Computed values

[RPBE//rev-vdW-DF2] the reaction CH2C(O)NC* + O* → CHC(O)NC* + OH* on Ru(10-15): activation barrier from the separately adsorbed reactants = 1.86 eV